First-principles data

We ran ωB97X-D3(BJ) on gaseous MoH2Cl3 (name: trichlorodihydridomolybdenum) and found that its largest Cl-Mo-H angle is 126 degrees and its H-Mo-H angle is 48 degrees.

We ran ωB97X-D3(BJ) on gaseous MoHCl3⁺ (doublet, cation of: trichlorohydridomolybdenum) and found that its largest Cl-Mo-H angle is 99 degrees.